Computed values

a neutral N atom interacting with a neutral Co atom in vacuum (lowest electronic state found, classical scattering by the repulsive part of the potential, by centre-of-mass energy) was studied in scalar-relativistic MP2 (remark: not checked against measurements; less sure, as one determinant describes the pair poorly; far from CCSD(T), as second order isn't enough), where its momentum-transfer cross section (at 1000 eV) equals 0.550 Å² and its momentum-transfer cross section (at 3000 eV) equals 0.231 Å². a short-circuited metal-insulator-metal stack (metal: Ta(110), insulator: wurtzite AlN(0001)) (8 cation planes thick, bcc Ta strained to fit the film, abrupt single-domain model) was studied in r2SCAN+rVV10 (remark: not checked against measurements), where its lower principal strain of the electrode to fit the film (positive if tensile) equals -3.7 % and its higher principal strain of the electrode to fit the film (positive if tensile) equals 0.2 %. Within LDA on rescaled PBEsol geometries, the (11-26) face of hexagonal Ru in P63/mmc (unreconstructed, vicinal to (0001)) (remark: not checked against measurements) is found to have a surface energy of 3.83 J/m2. Within r2SCAN+rVV10 on rev-vdW-DF2 geometries, an ordered monolayer of the amine C12H27N (R-NH2 → RNH2*, R = dodecyl) on bare Co(0001) surface (5.44 molecules per nm², 2 per cell) (remark: not checked against measurements) is found to have a reaction energy per molecule (from the uncoated surface and the gas, negative if favourable) of -1.68 eV and a work function of the uncoated surface of 5.12 eV. Within r2SCAN+rVV10//rev-vdW-DF2, CO* → C* + O* on C-precovered Ir(111) (3.9 C atoms/nm²) (1.03 nm² cell) (remark: not checked against measurements; the search may have missed a lower arrangement of the layer) is found to have a reaction energy (each species adsorbed separately) of 2.36 eV. one Ag atom on free-standing monolayer 1H-MoS2 with O in place of both S atoms of one column (where it lands, in a periodic sheet of 81 atoms) was studied in HSE06+rVV10 on r2SCAN+rVV10 geometries, where its highest filled level relative to the vacuum (on the atom's side) equals -4.53 eV and its lowest empty level relative to the vacuum (on the atom's side) equals -4.19 eV. The etch step CH3F(g) → CH3 (on 1 Al and 2 Ni) + F (on 1 Al) (CH3F breaking its C-F bond) on bare (110) facet of NiAl (0.92 nm² cell) was studied in rev-vdW-DF2//r2SCAN+rVV10 (remark: not checked against measurements), where its adsorption energy before reaction (negative if bound) equals -0.24 eV and its reaction energy (from the separated reactants to the product) equals -1.46 eV. Within HSE, Sb substituting for Al in alpha-Al2O3 in R-3c (charge -1, spin 1/2, about C3 symmetry, nucleus: Al with 6 O at 1.88 to 2.00 Å, 3.17 Å from the atom with the most spin) is found to have a quadrupole coupling eQVzz/h of ²⁷Al of 2.56 MHz, a field-gradient asymmetry η of 0.00, a net spin on the atom (in its Voronoi cell) of 0.026 electrons, a net p spin on the atom (in its PAW sphere) of 0.001 electrons and a net d spin on the atom (in its PAW sphere) of 0.002 electrons.